Calculated properties

At the r2SCAN level, LiPdAlSi (F-43m) shows a calculated bandgap energy of 0.00 eV.
At the r2SCAN level, Th2AsS (No. 123) shows an electrical resistivity of a square nanowire 8 nm wide at 300 K (r2SCAN) of 31.3 μΩ cm.
At the r²SCAN+rVV10 level, scandium tantalum sulfide (ScTaS4) (No. 10) shows a mass per unit volume of 4.63 g/cm³, a decomposition energy ΔEd (compound minus competing phases) of 18 meV per atom and an energy of cohesion of 5.67 eV per atom.
At the r2SCAN level, CsGaOBr2 (No. 81) shows a magnetic moment per atom of 0.00 μ_B/atom.
At the HSE06 level, tetragonal PbTiO3 (No. 99) shows a calculated bandgap energy of 3.21 eV.
According to PBEsol, rock-salt ThP has a logarithmically averaged phonon energy ħω_log of 16.1 meV, a λ × mean-squared phonon energy of 147 meV² and a μ₀H_c(0 K) of 0 mT.
According to r2SCAN, sodalite-type LaB3C3 has a magnetic moment per atom of 0.00 μ_B/atom.
According to anisotropic Eliashberg theory in PBEsol, Y2PI2 (No. 166) has a Tc (aniso. Eliashberg) of 0.0 K.
At the phonons alone in PBEsol, at 300 K level, the Pt-Cu-In-Sn compound PtCuInSn (No. 156) shows an electron mean free path at 300 K of 10.3 nm.
According to r2SCAN, lanthanum nickel silicide (LaNiSi3) (No. 107) has a magnetic moment per atom of 0.00 μ_B/atom.
According to r2SCAN, indium tantalum sulfide (In2Ta3S6) (No. 38) has a mass per unit volume of 6.84 g/cm³, a decomposition energy ΔEd (compound minus competing phases) of 9 meV per atom, an energy of cohesion of 5.28 eV per atom and a DOS(EF) of 0.24 per eV per atom.
At the r2SCAN level, La2YNb3O12 (C2/c) shows a heat of formation of -3.43 eV per atom.
According to r2SCAN, LiYS2 (P-3m1) has a magnetic moment per atom of 0.00 μ_B/atom.
According to r²SCAN+rVV10, Y3CI3 (No. 11) has a mass per unit volume of 5.58 g/cm³, a decomposition energy ΔEd (compound minus competing phases) of -5 meV per atom, an energy of cohesion of 4.82 eV per atom and a DOS(EF) of 0.24 per eV per atom.
According to r²SCAN+rVV10, Na2H(OH) (No. 59) has a calculated bandgap energy of 4.68 eV.
According to r²SCAN+rVV10, Zn2AlAsSe2 (No. 44) has a mass per unit volume of 4.80 g/cm³, a decomposition energy ΔEd (compound minus competing phases) of 9 meV per atom and an energy of cohesion of 3.34 eV per atom.
At the r2SCAN level, ordered Cs0.5Rb0.5N3 (No. 166) shows a heat of formation of -0.15 eV per atom.
At the an optimally tuned hybrid (PBE-based) level, alpha-TiNBr (Pmmn) shows a tuned fraction of short-range exact exchange of 39.7 % and a second central moment of the Wannier function used in the tuning procedure of 1.85 Å².
At the r²SCAN+U level, O2-type LiCoO2 shows a CV/V (r2SCAN+U, harmonic, T = 298 K) of 3.57 MJ/(m³·K).
According to Boltzmann equation in PET-MAD, on a structure that the potential relaxed and DFT didn't, ZnICl (No. 33) (temperature: 300) has a wave-like tunneling fraction of κL at 300 K from the Boltzmann transport equation with a machine learning potential of 10 %, a four-phonon scattering fraction for heat-carrying phonons at 300 K (BTE, MLIP) of 20 % and a Λ50 at 300 K (phonon BTE, MLIP) of 13.9 nm.
At the r2SCAN level, gold lead phosphide (Au2PbP2) (No. 63) shows a mass per unit volume of 10.41 g/cm³, an energy of cohesion of 3.47 eV per atom and a DOS(EF) of 0.343 per eV per atom.
At the r2SCAN level, chromium vanadium oxide (CrVO4) (No. 65) shows a magnetic moment per atom of 0.50 μ_B/atom.
According to r²SCAN+rVV10, lanthanum osmium iodide (La2Os2I) (No. 194) has a heat of formation of -0.66 eV per atom.
At the HSE06 level, lead indium niobium oxide (Pb2InNbO6) (No. 44) shows a magnetic moment per atom of 0.00 μ_B/atom.